DFT results

Task: estimate the RPBE//rev-vdW-DF2 result for the reaction of adsorbed CH3OH with adsorbed F to give adsorbed CH3O and adsorbed HF on Mo(110) pre-covered with 7.1 F atoms per nm² (supercell area of 1.12 nm²) (remark: the layer rearranges into a higher form than its reference, and a lower one may exist; an adsorbed state may be short-lived).
Answer: E_a,rev (from separately adsorbed products) 0.24 eV